Calculated properties

Calculations on the Vac_{O}–La_{Al} pair in alpha-Al₂O₃ (charge +1, spin 1/2, about C1 symmetry, nucleus: Al with 5 O at 1.78 to 2.00 Å, 2.94 Å from the atom with the most spin) with PBEsol on HSE06 geometries (remark: the isotropic part lacks core polarization) yield an isotropic ²⁷Al hyperfine coupling a of 95.8 MHz and an axial ²⁷Al hyperfine coupling b (A∥ = a + 2b) of 10.5 MHz. With rev-vdW-DF2, we obtain for Al(CH3CH(CH2)CH3)(EtCp) adsorbed on Al/Ru-terminated RuAl(110) (remark: an adsorbate's ring lies on the surface, and has nearly left its metal; some starts fell apart, so it may be short-lived) a net Bader charge on the adsorbate of 0.05 e, a work function change on adsorption (one adsorbate per 1.77 nm²) of -0.50 eV and a highest harmonic wavenumber of the adsorbate of 3076 cm-1. Calculations on CH₃CH(CH₃)OH(ads) on Rh(111) (1.9 CH3C5H4/nm² preadsorbed) (cell cross-section 1.57 nm^2) with rev-vdW-DF2 yield a net Bader charge on the adsorbate of -0.01 e, a work function change on adsorption of -0.18 eV and a highest harmonic wavenumber of the adsorbate of 3342 cm-1. Calculations on the band of the Hf-O stretch of OH bonded to two Hf (mixed with the Hf-Cl stretch of Cl bonded to Hf; the lower in wavenumber of 2 such; one mode per cell) at the reacting site after the step O-HfCl3* + H2O → O-HfCl2(OH)* + HCl (earlier: HfCl4 binds at O-H and loses Cl as HCl) on a-HfO₂ (6.7 OH/nm²) (supercell cross-section 1.2 nm²) with DFT-PBEsol (remark: not checked against measurements; one small patch, and a learned potential made the glass; the product may have lower forms; less sure, as it couples to atoms that were held) yield an infrared intensity (per cell, field normal to the surface) of 2.8 km/mol. With CCSD(T)//ωB97X-D3(BJ), we obtain for gaseous Co(CO)2(NO)(PH3) (name: dicarbonyl(nitrosyl)(phosphine)cobalt) (remark: not checked against measurements; a large triples correction) an adiabatic ionization energy of 7.68 eV. With LAK ΔSCF on r²SCAN geometries, we obtain for a Zn atom (neighbours O at 2.03 and 2.11 Å; H at 1.58 Å; nearest metal Zn at 2.48 Å; 1.58 Å from the defect) at an O vacancy with one H 2.6 Å away (charge -1; as H on metal; the missing O was bonded to 1 Ga and 3 Zn; the metals nearest to the vacant site are Ga at 1.5 Å, Zn at 1.7 Å, Zn at 1.8 Å, Zn at 3.0 Å and Ga at 3.3 Å) in amorphous InGaZnO_x (In/Ga/Zn molar ratio 1/3/2) (remark: not checked against measurements; a learned potential made the glass; metals trap two of the electrons, and in HSE06 such forms are almost never as stable as charge +1; without the cell's charged background, about 0.2 eV higher per unit of positive charge) a core-level Zn 2p binding-energy shift (relative to its element's mean in the defect-free film) of 0.38 eV. Calculations on the etch step (*O)SiF3 + CF2(g) → SiF3-CF2-*O (CF2 inserting into the Si-O back bond; once the site has reacted with 2 HF) on amorphous SiO2 with 4.1 F per nm² (at a site with one Si that starts bonded to F at 1.56, F at 1.57, F at 1.57 and O at 1.60 Å, whose 1.60 Å bond breaks, 1.45 nm² cell) with r²SCAN+rVV10 (remark: one patch of a glass that a learned potential made; one site of one small amorphous model; the surface is metastable, as it has a lower form) yield a zero-point correction to the activation barrier (from the adsorbed state) of 0.07 eV, a zero-point correction to the transition-state energy (relative to the separated reactants) of 0.09 eV, a zero-point correction to the adsorption energy before reaction of 0.02 eV and a zero-point correction to the reaction energy (from the separated reactants to the product) of 0.12 eV. Calculations on an O atom (bonded to 1 Ga and 3 Zn; 2.65 Å from the defect) at an O vacancy holding one H (charge -1; as H on metal; the missing O was bonded to 1 Ga and 2 Zn; nearest metals Zn at 1.3 Å, Zn at 2.0 Å, Ga at 2.7 Å, Ga at 3.2 Å and Ga at 3.4 Å) in amorphous GaZnO_x (Ga/Zn = 1/2) with DFT-r2SCAN (remark: such values missed their lab check; a learned potential made the glass; metals trap two of the electrons, and in HSE06 such forms are almost never as stable as charge +1) yield a quadrupole coupling C_Q of ¹⁷O of -3.31 MHz and a field-gradient asymmetry η of 0.64.